Ti2WPd3Ge3 in Amm2
functional: HSE03
volume: 15.3 Å³/atom